Computed values

With transition-state theory on PBEsol, we obtain for a Mo monomer on a pseudomorphic Ru monolayer supported on Mo(110) (remark: not checked against measurements; the added element's arrangement is assumed; the prefactor is assumed, and may be tenfold off) a hopping rate per path in the easiest direction at 25 °C of 94 s⁻¹, a hopping rate per path in the easiest direction at 100 °C of 18000 s⁻¹, a hopping rate per path in the easiest direction at 250 °C of 7.4e+06 s⁻¹ and a hopping rate per path in the easiest direction at 400 °C of 2.3e+08 s⁻¹.
Calculations on an isolated Cu adatom on W(110) with 25% Bi in the top layer with transition-state theory on PBEsol with r2SCAN+rVV10's prefactor (remark: not checked against measurements; the adatom is metastable, as it's lower once it enters or rearranges the surface; the added element's arrangement is assumed) yield a hopping rate per path in the easiest direction at 25 °C of 0.027 s⁻¹, a hopping rate per path in the easiest direction at 100 °C of 21 s⁻¹, a hopping rate per path in the easiest direction at 250 °C of 41000 s⁻¹ and a hopping rate per path in the easiest direction at 400 °C of 2.8e+06 s⁻¹.
With transition-state theory on r2SCAN+rVV10, we obtain for a single N adatom on the Cu(110) surface (remark: this method missed its lab check on barriers) a hopping rate per path in the easiest direction at 25 °C of 1.6e+06 s⁻¹, a hopping rate per path in the easiest direction at 100 °C of 3.5e+07 s⁻¹, a hopping rate per path in the easiest direction at 250 °C of 1.2e+09 s⁻¹ and a hopping rate per path in the easiest direction at 400 °C of 8.3e+09 s⁻¹.
Calculations on a single Ti adatom on Co(0001) with transition-state theory on RPBE (remark: the same calculation in r2SCAN+rVV10 missed its lab check on barriers) yield a hopping rate per path in the easiest direction at 25 °C of 2.4e+09 s⁻¹, a hopping rate per path in the easiest direction at 100 °C of 1e+10 s⁻¹, a hopping rate per path in the easiest direction at 250 °C of 5.1e+10 s⁻¹ and a hopping rate per path in the easiest direction at 400 °C of 1.2e+11 s⁻¹.
Calculations on a single N adatom on the Ru(0001) surface with transition-state theory on PBEsol with r2SCAN+rVV10's prefactor (remark: the same calculation in r2SCAN+rVV10 missed its lab check on barriers) yield a hopping rate per path in the easiest direction at 25 °C of 0.0016 s⁻¹, a hopping rate per path in the easiest direction at 100 °C of 2.5 s⁻¹, a hopping rate per path in the easiest direction at 250 °C of 11000 s⁻¹ and a hopping rate per path in the easiest direction at 400 °C of 1.1e+06 s⁻¹.
Calculations on a single Cu adatom on 1 ML pseudomorphic Ru/Rh(111) with transition-state theory on r2SCAN+rVV10 with PBEsol's prefactor (remark: not checked against measurements; the program warned about an electronic state; the slab's magnetism may be an artefact; the added element's arrangement is assumed) yield a hopping rate per path in the easiest direction at 25 °C of 2e+10 s⁻¹ and a hopping rate per path in the easiest direction at 100 °C of 5.1e+10 s⁻¹.
Calculations on a single Al adatom on the Ta(110) surface with transition-state theory on r2SCAN+rVV10 (remark: this method missed its lab check on barriers) yield a hopping rate per path in the easiest direction at 25 °C of 1.4e+06 s⁻¹, a hopping rate per path in the easiest direction at 100 °C of 2.9e+07 s⁻¹, a hopping rate per path in the easiest direction at 250 °C of 9.3e+08 s⁻¹ and a hopping rate per path in the easiest direction at 400 °C of 6.4e+09 s⁻¹.
With transition-state theory on r2SCAN+rVV10, we obtain for a single Cu atom adsorbed on a pseudomorphic Ru bilayer on Ir(111) (remark: not checked against measurements; the program warned about an electronic state; the added element's arrangement is assumed) a hopping rate per path in the easiest direction at 25 °C of 1.7e+10 s⁻¹ and a hopping rate per path in the easiest direction at 100 °C of 4.5e+10 s⁻¹.
With transition-state theory on rev-vdW-DF2, we obtain for a single C atom adsorbed on the pristine β-Mo2N(001) surface (remark: the same calculation in r2SCAN+rVV10 missed its lab check on barriers) a hopping rate per path in the easiest direction at 25 °C of 7.5e-31 s⁻¹, a hopping rate per path in the easiest direction at 100 °C of 3.5e-22 s⁻¹, a hopping rate per path in the easiest direction at 250 °C of 2.7e-12 s⁻¹ and a hopping rate per path in the easiest direction at 400 °C of 8.3e-07 s⁻¹.